Computed values

[r2SCAN meta-GGA] Y3BS2 in Fddd: absorptive part of the interband relative permittivity at 0.5 eV = 27, absorptive part of the interband relative permittivity at 0.75 eV = 19, absorptive part of the interband relative permittivity at 1 eV = 15, absorptive part of the interband relative permittivity at 1.25 eV = 13, absorptive part of the interband relative permittivity at 1.5 eV = 11, absorptive part of the interband relative permittivity at 2 eV = 7.5
[r2SCAN meta-GGA] tetragonal intermetallic YScRh4Ga2 in P4/mmm: absorptive part of the interband relative permittivity at 3 eV = 14, absorptive part of the interband relative permittivity at 5 eV = 11
[r2SCAN meta-GGA] YPt5Si in P4/mmm: absorptive part of the interband relative permittivity at 3 eV = 19, absorptive part of the interband relative permittivity at 5 eV = 9.9
[r²SCAN+rVV10] tetragonal In3SnSe4 (indium tin selenide) in I4/mmm: absorptive part of the interband relative permittivity at 3 eV = 23, absorptive part of the interband relative permittivity at 5 eV = 7.0